First-principles data

r²SCAN gives CaO<sub>2</sub> (space group C2/c) a centre of the most intense infrared absorption band of 307 1/cm, an intensity of the strongest infrared line of 339 km/mol, a total integrated IR intensity of 965 km/mol and a highest LO frequency of the IR-active modes of 500 1/cm.
r²SCAN gives ternary skutterudite Ge<sub>3</sub>Ir<sub>2</sub>S<sub>3</sub> a centre of the most intense infrared absorption band of 206 1/cm, an intensity of the strongest infrared line of 496 km/mol, a total integrated IR intensity of 1864 km/mol and a highest LO frequency of the IR-active modes of 386 1/cm.
r2SCAN+U and HSE06 gives V<sub>2</sub>Ti<sub>2</sub>O<sub>7</sub> (space group P1) a centre of the most intense infrared absorption band of 612 1/cm, an intensity of the strongest infrared line of 2022 km/mol, a total integrated IR intensity of 11700 km/mol and a highest LO frequency of the IR-active modes of 864 1/cm.
r2SCAN and HSE06 gives CaMnOSe (space group Cmc21) a centre of the most intense infrared absorption band of 329 1/cm, an intensity of the strongest infrared line of 372 km/mol, a total integrated IR intensity of 1811 km/mol and a highest LO frequency of the IR-active modes of 570 1/cm.
r2SCAN and HSE06 predicts that CuSr<sub>2</sub>F<sub>6</sub> (space group Cmce) has a centre of the most intense infrared absorption band of 311 1/cm, an intensity of the strongest infrared line of 318 km/mol, a total integrated IR intensity of 1822 km/mol and a highest LO frequency of the IR-active modes of 558 1/cm.
r²SCAN gives Cs<sub>2</sub>S<sub>2</sub>O<sub>3</sub>·H<sub>2</sub>O (space group C2/m) a centre of the most intense infrared absorption band of 3507 1/cm, an intensity of the strongest infrared line of 1948 km/mol, a total integrated IR intensity of 5508 km/mol and a highest LO frequency of the IR-active modes of 3535 1/cm.
r2SCAN+rVV10 and r2SCAN predicts that ferrielectric InCuP<sub>2</sub>S<sub>6</sub> has a centre of the most intense infrared absorption band of 574 1/cm, an intensity of the strongest infrared line of 471 km/mol, a total integrated IR intensity of 2805 km/mol and a highest LO frequency of the IR-active modes of 598 1/cm.
r²SCAN gives VTaBaO<sub>6</sub> (space group P3) a centre of the most intense infrared absorption band of 590 1/cm, an intensity of the strongest infrared line of 4378 km/mol, a total integrated IR intensity of 9999 km/mol and a highest LO frequency of the IR-active modes of 832 1/cm.
r²SCAN gives Sr2ZnWO6 (space group P21/c) a centre of the most intense infrared absorption band of 600 1/cm, an intensity of the strongest infrared line of 1211 km/mol, a total integrated IR intensity of 10266 km/mol and a highest LO frequency of the IR-active modes of 749 1/cm.
r2SCAN+rVV10 and r2SCAN predicts that CaHPO4·2H2O (space group Cc) has a centre of the most intense infrared absorption band of 3004 1/cm, an intensity of the strongest infrared line of 1419 km/mol, a total integrated IR intensity of 12213 km/mol and a highest LO frequency of the IR-active modes of 3637 1/cm.
r2SCAN and HSE06 predicts that Li3SrMnN3 (space group R-3) has a centre of the most intense infrared absorption band of 726 1/cm, an intensity of the strongest infrared line of 2685 km/mol, a total integrated IR intensity of 6547 km/mol and a highest LO frequency of the IR-active modes of 835 1/cm.
r2SCAN and HSE06 predicts that Cs2Na2IrO4 (space group C2/m) has a centre of the most intense infrared absorption band of 619 1/cm, an intensity of the strongest infrared line of 732 km/mol, a total integrated IR intensity of 3974 km/mol and a highest LO frequency of the IR-active modes of 691 1/cm.